Calculated properties

Crystal & Case & Method & Remark & Result \\
\hline
P42/nmc tetragonal Hf0.5Zr0.5O2 containing 6.25% titanium on the metal sites & clamped to the polar phase's (111) plane at -3% biaxial strain, in its own lowest orientation, one quasi-random Hf15Zr15Ti2O64 cell & r²SCAN+rVV10 & the tetragonal cell is distorted, and is tetragonal only on average & effective number of nearest neighbors of Ti 4.9; average bond length of Ti 1.967 Å; effective number of nearest neighbors of Hf 6.4; average bond length of Hf 2.119 Å; effective number of nearest neighbors of Zr 6.4; average bond length of Zr 2.133 Å \\
rutile TiO2 with 2 Al_Ti and 1 V_O per 8-f.u. cell & lowest arrangement found, (101) film clamped to the lattice of RuO2, space group P1 & r²SCAN+rVV10 & not checked against measurements & effective number of neighbours coordinating titanium 5.4; greatest distance of any Ti atom from its ideal site 0.43 Å; greatest distance of any O atom from its ideal site 0.28 Å \\
HfO2:Ti (18.8 cat%) in the monoclinic P21/c phase & stress-free, one quasi-random Hf26Ti6O64 cell & r²SCAN+rVV10 & - & effective number of nearest neighbors of Ti 5.8; average bond length of Ti 2.002 Å; effective number of nearest neighbors of Hf 6.7; average bond length of Hf 2.119 Å; effective number of nearest neighbors of O 3.4; average bond length of O 2.098 Å \\
8-formula-unit BaTiO3 perovskite supercell with 1 Si substituted for Ti & stress-free, space group Cm & r²SCAN+rVV10 & not checked against measurements; functionals give different space groups & effective number of neighbours coordinating titanium 5; greatest distance of any Ti atom from its ideal site 0.24 Å; average Si bond length 1.761 Å; shortest Si–ligand distance 1.681 Å; effective number of neighbours coordinating silicon 4.4; greatest distance of any Si atom from its ideal site 0.36 Å \\
BaTiO3 in its perovskite form & (110) film at +2% biaxial strain, space group Cm & r²SCAN+rVV10 & not checked against measurements & effective number of neighbours coordinating titanium 4.6; greatest distance of any Ti atom from its ideal site 0.24 Å; greatest distance of any O atom from its ideal site 0.05 Å \\
perovskite-phase SrTiO3 with 1 indium substituted for titanium and 1 hydrogen interstitial for every 8 formula units & lowest arrangement found, stress-free, space group P1 & r²SCAN+rVV10 & not checked against measurements & effective number of neighbours coordinating titanium 5.5; greatest distance of any Ti atom from its ideal site 0.18 Å; average In bond length 2.126 Å; shortest In–ligand distance 2.109 Å; effective number of neighbours coordinating indium 6; greatest distance of any In atom from its ideal site 0.05 Å \\
antipolar orthorhombic (Pbca) ZrO2 with Ti on 37.5% of the cation sites & stress-free, one quasi-random Zr20Ti12O64 cell & r²SCAN+rVV10 & - & effective number of nearest neighbors of Ti 6.4; average bond length of Ti 2.029 Å; effective number of nearest neighbors of Zr 6.8; average bond length of Zr 2.133 Å; effective number of nearest neighbors of O 3.3; average bond length of O 2.085 Å \\
rutile TiO2 with 1 Mg_Ti and 1 V_O per 8-f.u. cell & lowest arrangement found, (101) film clamped to the lattice of MoO2, space group P1 & r²SCAN+rVV10 & not checked against measurements; for one orientation of the dopants & effective number of neighbours coordinating titanium 5.1; greatest distance of any Ti atom from its ideal site 0.44 Å; greatest distance of any O atom from its ideal site 0.19 Å \\
tetragonal (P42/nmc) Hf0.5Zr0.5O2 with Ti on 12.5% of the cation sites & clamped to the polar phase's (001) plane at +2% biaxial strain, in its own lowest orientation, one quasi-random Hf14Zr14Ti4O64 cell & r²SCAN+rVV10 & the tetragonal cell is distorted, and is tetragonal only on average & effective number of nearest neighbors of Ti 4.7; average bond length of Ti 1.910 Å; effective number of nearest neighbors of Hf 6.1; average bond length of Hf 2.110 Å; effective number of nearest neighbors of Zr 6.3; average bond length of Zr 2.140 Å \\
ZrO2:Ti (6.25 cat%) in the monoclinic P21/c phase & clamped to the polar phase's (111) plane at +3% biaxial strain, in its own lowest orientation, one quasi-random Zr30Ti2O64 cell & r²SCAN+rVV10 & - & effective number of nearest neighbors of Ti 5.9; average bond length of Ti 2.021 Å; effective number of nearest neighbors of Zr 6.7; average bond length of Zr 2.143 Å; effective number of nearest neighbors of O 3.4; average bond length of O 2.132 Å \\
monoclinic (P21/c) HfO2 with Ti on 12.5% of the cation sites & clamped to the polar phase's (001) plane at -2% biaxial strain, in its own lowest orientation, one quasi-random Hf28Ti4O64 cell & r²SCAN+rVV10 & - & effective number of nearest neighbors of Ti 6.0; average bond length of Ti 2.003 Å; effective number of nearest neighbors of Hf 6.7; average bond length of Hf 2.104 Å; effective number of nearest neighbors of O 3.4; average bond length of O 2.090 Å \\
perovskite-phase SrTiO3 with 1 aluminum substituted for titanium and 1 hydrogen interstitial for every 4 formula units & lowest arrangement found, stress-free, space group P1 & r²SCAN+rVV10 & not checked against measurements & effective number of neighbours coordinating titanium 5.7; greatest distance of any Ti atom from its ideal site 0.24 Å; average Al bond length 1.910 Å; shortest Al–ligand distance 1.875 Å; effective number of neighbours coordinating aluminum 6; greatest distance of any Al atom from its ideal site 0.03 Å \\
Ti-alloyed polar Pca2₁ ZrO2 with Ti on 12.5% of cation sites & (111) film at 0% biaxial strain, one quasi-random Zr28Ti4O64 cell & r²SCAN+rVV10 & - & effective number of nearest neighbors of Ti 5.8; average bond length of Ti 2.003 Å; effective number of nearest neighbors of Zr 6.7; average bond length of Zr 2.139 Å; effective number of nearest neighbors of O 3.3; average bond length of O 2.117 Å \\
tetragonal (P42/nmc) Hf0.5Zr0.5O2 with Gd on 12.5% of the cation sites, Ti on 6.25% of the cation sites and compensating vacancies on 3.12% of the O sites & stress-free, one quasi-random Hf13Zr13Gd4Ti2O62 cell & r²SCAN+rVV10 & the tetragonal cell is distorted, and is tetragonal only on average & effective number of nearest neighbors of Ti 4.6; average bond length of Ti 1.909 Å; effective number of nearest neighbors of O 3.3; average bond length of O 2.138 Å \\
CaTiO3 perovskite with 2 N on O sites and 1 oxygen vacancy per 8 f.u. & lowest arrangement found, stress-free, space group P1 & r²SCAN+rVV10 & not checked against measurements & effective number of neighbours coordinating titanium 5.6; greatest distance of any Ti atom from its ideal site 0.18 Å; greatest distance of any O atom from its ideal site 0.59 Å; greatest distance of any N atom from its ideal site 0.46 Å \\
anatase TiO2:Zn,Ta (1 Zn and 2 Ta at Ti sites, 8-formula-unit cell) & lowest arrangement found, stress-free, space group Cm & r²SCAN+rVV10 & not checked against measurements & effective number of neighbours coordinating titanium 5.9; greatest distance of any Ti atom from its ideal site 0.08 Å; average Zn bond length 2.045 Å; shortest Zn–ligand distance 1.983 Å; effective number of neighbours coordinating zinc 5.5; greatest distance of any Zn atom from its ideal site 0.06 Å \\
antipolar orthorhombic (Pbca) Hf0.5Zr0.5O2 with Y on 6.25% of the cation sites, Ti on 3.12% of the cation sites and compensating vacancies on 1.56% of the O sites & stress-free, one quasi-random Zr15Hf14Y2TiO63 cell & r²SCAN+rVV10 & - & effective number of nearest neighbors of Ti 5.5; average bond length of Ti 1.967 Å; effective number of nearest neighbors of O 3.4; average bond length of O 2.133 Å \\
CaTiO3 in its perovskite form & (001) film clamped to the lattice of SrVO3, space group P21/m & r²SCAN+rVV10 & not checked against measurements & effective number of neighbours coordinating titanium 6; greatest distance of any Ti atom from its ideal site 0.00 Å; greatest distance of any O atom from its ideal site 0.44 Å \\
Ti-alloyed polar Pca2₁ HfO2 with Ti on 6.25% of cation sites & (001) film at -2% biaxial strain, one quasi-random Hf30Ti2O64 cell & r²SCAN+rVV10 & - & effective number of nearest neighbors of Ti 6.4; average bond length of Ti 2.020 Å; effective number of nearest neighbors of Hf 6.8; average bond length of Hf 2.113 Å; effective number of nearest neighbors of O 3.4; average bond length of O 2.104 Å \\
rutile cell of 8 TiO2 formula units in which 1 La and 1 P occupy Ti sites & lowest arrangement found, stress-free, space group P1 & r²SCAN+rVV10 & not checked against measurements; the rutile cell is partly reconstructed & effective number of neighbours coordinating titanium 4.9; greatest distance of any Ti atom from its ideal site 0.60 Å; average P bond length 1.541 Å; shortest P–ligand distance 1.519 Å; effective number of neighbours coordinating phosphorus 4; greatest distance of any P atom from its ideal site 0.97 Å \\
perovskite SrTiO3 with 1 Ca for Ti and 1 O vacancy in 8 formula units & lowest arrangement found, stress-free, space group P1 & r²SCAN+rVV10 & not checked against measurements & effective number of neighbours coordinating titanium 5.5; greatest distance of any Ti atom from its ideal site 0.18 Å; average Ca bond length 2.152 Å; shortest Ca–ligand distance 2.143 Å; effective number of neighbours coordinating calcium 5; greatest distance of any Ca atom from its ideal site 0.10 Å \\
P42/nmc tetragonal HfO2 containing 3.12% titanium on the metal sites & stress-free, one quasi-random Hf31TiO64 cell & r²SCAN+rVV10 & - & effective number of nearest neighbors of Ti 4.1; average bond length of Ti 1.879 Å; effective number of nearest neighbors of Hf 6.6; average bond length of Hf 2.136 Å; effective number of nearest neighbors of O 3.2; average bond length of O 2.126 Å \\
Sn-substituted anatase TiO2 (3 Sn on Ti sites per 8 formula units) & one quasi-random cell, stress-free, space group P2 & r²SCAN+rVV10 & not checked against measurements & effective number of neighbours coordinating titanium 5.9; greatest distance of any Ti atom from its ideal site 0.07 Å; greatest distance of any O atom from its ideal site 0.11 Å \\
TiO2 in the rutile structure with Al on 1 of the Ti sites and F on 1 of the O sites in 8 formula units & lowest arrangement found, (110) film at 0% biaxial strain, space group Cm & r²SCAN+rVV10 & not checked against measurements & effective number of neighbours coordinating titanium 5.7; greatest distance of any Ti atom from its ideal site 0.22 Å; greatest distance of any O atom from its ideal site 0.08 Å; greatest distance of any F atom from its ideal site 0.09 Å \\